First-principles data

compound & case & method & remark & apparent activation energy relative to the separated reactants [eV] & barrier height measured from the adsorbed state [eV] \\
\hline
amorphous SiO2 with 4.1 OH per nm² & reaction O-[C4H12NSi]* + HfCp(OMe)3 → O-Hf(C5H5)(OMe)2* + [C4H12NSi]OMe (HfCp(OMe)3 = (cyclopentadienyl)trimethoxohafnium) at a full inhibitor layer of bis(dimethylamino)dimethylsilane (bound by SiMe2(NMe2)2 + H* → SiC4H12N* + C2H7N; 2.1 per nm²), less one molecule per cell,, 1.45 nm² cell & r²SCAN+rVV10 & not checked against measurements; from a constrained structure, not a true saddle; one patch of a glass that a learned potential made; the reference layer relaxed to a lower form; the slab has a lower form & 0.59 & 1.48 \\